monoclinic TeAsBr (C2/m, No. 12), in the TeAsI lattice
functional: HSE06+D3
calculated minimum vertical band gap: 1.438 eV

orthorhombic ZnCd2SSe2 (Cmc2_1, No. 36)
functional: HLE16
average electron effective mass: 0.20 m_0

tetragonal CoRu3W4 (I4/mmm, No. 139), in the Ta4Ru3Co lattice
functional: PBEsol
DOS within ~0.2 eV of EF: 1.370 states/eV per atom
spin polarization ratio near the Fermi energy: -11.90 %
max. atomic spin moment ms: 1.143 μB

tetragonal MoCs2OBr5 (I4mm, No. 107)
functional: PBEsol
mean atomic volume: 32.9 Å^3/atom